DFT results

Compound & Space group & Case & Method & Remark & Threshold defect concentration (10% decrease in lattice thermal conductivity κ_lat, 300 K) [cm^-3] & Threshold defect concentration (50% decrease in lattice thermal conductivity κ_lat, 300 K) [cm^-3] \\
\hline
zinc-blende ZnSe & F-43m & Sb on Zn's site, charge +1, no free-carrier scattering & PBEsol (partly with r2SCAN force constants) + T-matrix and Boltzmann transport & the same calculation in r2SCAN missed its lab check on dopants that give free carriers; the defect's scattering is probably a little low; from a small supercell, whose images affect the defect strongly & 3.4e+18 & 1.2e+20 \\
3C-SiC & - & lithium-on-silicon substitution (Li(Si)), defect charge -1, spin moment 2 μB, phonon-electron scattering not included & r2SCAN + T-matrix and Boltzmann transport & this method missed its lab check on dopants that give free carriers; the defect's scattering is probably a little low; leaves out scattering by the defect's spin or reorientation; may not be converged in the phonon mesh; rough, as its electronic state depends on the k-points & 5.6e+18 & 8.9e+19 \\